Simulation summary

r²SCAN gives Ta₄Sr₄BaO₁₅ (space group P3m1, no. 156) a cell volume per atom of 13.7 A^3/atom. GGA-PBEsol predicts that the (100) surface of CuIn2AsS2 (space group I-4m2) (10.2 Å film) has a specific surface energy of 0.52 J/m².